DFT results

We ran optB88-vdW//rev-vdW-DF2 on the reaction HiPr-amd* → iPr-amd* + H* on Al-terminated Ni2Al3(10-11) (HiPr-amd: N,N'-diisopropylacetamidine, iPr-amd: N,N'-diisopropylacetamidinate) (remark: not checked against measurements) and found that its ΔE<sub>r</sub> (each adsorbed species calculated separately) is -0.68 eV.